Within ωB97M-V/SMD//B3LYP-D4, the intermediate in the aqueous oxidation of the Si-As bond of SiF3-AsH2 (a cluster model of arsenic-doped silicon) by H2O2 (3 further explicit waters, etchant at 1 mol/L, multistep oxidation; at this point: adduct) is found to have a Si-As WBO (bond to leaving group) of 0.88, an IAO partial charge of the central Si of 1.71 e, a charge of the departing As atom in the intrinsic atomic orbital basis of -0.14 e and a Si-O WBO (newly formed bond) of 0.51.